Calculated properties

NiPd [C2/m, #12], (001) facet, 13.0 Å film / WC (remark: doubtful: it includes the strain energy of another functional's geometry) / surface energy 2.19 J/m2